Computed values

crystal  system  functional  remark  standard deviation of the whole ESR pattern from In, Ga and H hyperfine splittings [mT]  standard deviation of the whole ESR pattern from In, Ga and H hyperfine splittings (without the nucleus that adds most) [mT]  participation ratio of the spin (as a share of a cell of about 170 atoms)
amorphous form of InGaZnO<sub>4</sub>  O vacancy (charge +1; the missing O was bonded to 1 In, 1 Ga and 1 Zn; nearest metals Ga at 1.8 Å, In at 2.1 Å, Zn at 2.7 Å, Zn at 3.0 Å and Ga at 3.4 Å)  HSE06 on r2SCAN geometries  not checked against measurements; a learned potential made the glass; this form is never the stable one in HSE06  286.1  33.6  0.044